First-principles data

According to r2SCAN, Pd4Se (P-421c) (remark: without LO-TO splitting) has an ω_max(Γ) of 218 cm^-1. According to r2SCAN, Sr₂NF (Fd3̄m, cubic) (remark: without LO-TO splitting) has an ω_max(Γ) of 466 cm^-1. According to r2SCAN+rVV10, Sr₂LaInTe₄ (P2/m, monoclinic) (remark: without LO-TO splitting) has an ω_max(Γ) of 147 cm^-1. At the r2SCAN level, Sr₃HfRuO₇ (I4mm, tetragonal) (remark: has imaginary modes; without LO-TO splitting) shows an ω_max(Γ) of 718 cm^-1. At the r2SCAN+rVV10 level, Cs5AuBr4 (I4/mmm) (remark: without LO-TO splitting) shows an ω_max(Γ) of 96 cm^-1. At the r2SCAN level, Ca₃Mg₂Cu₂P₄ (P3̄m1, trigonal) (remark: without LO-TO splitting) shows an ω_max(Γ) of 364 cm^-1. According to r2SCAN+U, TiTaMoO₆ (P3̄1c, trigonal) (remark: has imaginary modes; without LO-TO splitting) has an ω_max(Γ) of 755 cm^-1. According to r2SCAN+rVV10, C7H14O2Cl2 (P1) (remark: without LO-TO splitting) has an ω_max(Γ) of 3428 cm^-1. At the r2SCAN level, ZnCN2 (R-3m) (remark: without LO-TO splitting) shows an ω_max(Γ) of 2071 cm^-1. At the r2SCAN+rVV10 level, V₂MoO₈ (Cm, monoclinic) (remark: has imaginary modes; without LO-TO splitting) shows an ω_max(Γ) of 1021 cm^-1. According to r2SCAN, CuV(PO₄)₂ (P2₁/m, monoclinic) (remark: without LO-TO splitting) has an ω_max(Γ) of 1211 cm^-1. According to r2SCAN+U, elpasolite K₂NaCrF₆ (remark: has imaginary modes; without LO-TO splitting) has an ω_max(Γ) of 564 cm^-1. At the r2SCAN level, BiScO₄ (Cmmm, orthorhombic) (remark: without LO-TO splitting) shows an ω_max(Γ) of 690 cm^-1. At the r2SCAN level, BaPr₂ZnS₅ (I4/mcm, tetragonal) (remark: without LO-TO splitting) shows an ω_max(Γ) of 380 cm^-1. At the r2SCAN+rVV10 level, ordered Hg₀.₅Cd₀.₅Te₀.₅S₀.₅ (R3m, rhombohedral) (remark: without LO-TO splitting) shows an ω_max(Γ) of 241 cm^-1. At the r2SCAN level, ScIrO4 (P21/c) (remark: without LO-TO splitting) shows an ω_max(Γ) of 706 cm^-1. At the r2SCAN level, SrYAl₃O₇ (Cmm2, orthorhombic) (remark: without LO-TO splitting) shows an ω_max(Γ) of 947 cm^-1. At the r2SCAN level, YNiB4 (I4/mmm) (remark: without LO-TO splitting) shows an ω_max(Γ) of 1135 cm^-1. At the r2SCAN+rVV10 level, C6H12MgO14P2 (P-1) (remark: without LO-TO splitting) shows an ω_max(Γ) of 3663 cm^-1. At the r2SCAN+rVV10 level, In₄Se₃ (Pnnm, orthorhombic) (remark: without LO-TO splitting) shows an ω_max(Γ) of 221 cm^-1. According to r2SCAN+rVV10, Ca3SnTe4 (P4/mmm) (remark: without LO-TO splitting) has an ω_max(Γ) of 178 cm^-1. At the r2SCAN level, Ru₄Si₃ (Pnma, orthorhombic) (remark: without LO-TO splitting) shows an ω_max(Γ) of 402 cm^-1. At the r2SCAN level, K2MgF4 (I4/mmm) (remark: without LO-TO splitting) shows an ω_max(Γ) of 495 cm^-1. According to r2SCAN, NbCrSi (P6̄2m, hexagonal) (remark: without LO-TO splitting) has an ω_max(Γ) of 472 cm^-1.